ScPtAl [P-62m]; r2SCAN (remark: doubtful: the k-mesh, or the interpolation on it, may be too coarse); unit-cell parameter a: 7.171 angstrom; unit-cell edge length c: 3.527 angstrom
Cr₇Mo [No. 139], -1% isotropic strain within the (001) plane; r2SCAN; unit-cell parameter a: 4.027 angstrom; unit-cell edge length c: 11.59 angstrom; density: 8.125 g/cm^3; avg. NN distance rNN: 2.465 angstrom; shortest Mo–neighbor distance in the first coordination shell: 2.504 angstrom; d_max from Mo to its first coordination shell: 2.504 angstrom
NScTi₂ [No. 65]; r2SCAN; unit-cell parameter a: 4.586 angstrom; length of lattice vector b: 8.677 angstrom; unit-cell edge length c: 3.039 angstrom; density: 4.248 g/cm^3; avg. NN distance rNN: 2.110 angstrom
In₄Te₃ [No. 166]; r2SCAN; unit-cell parameter a: 4.359 angstrom; unit-cell edge length c: 39.18 angstrom; density: 6.508 g/cm^3; avg. NN distance rNN: 3.078 angstrom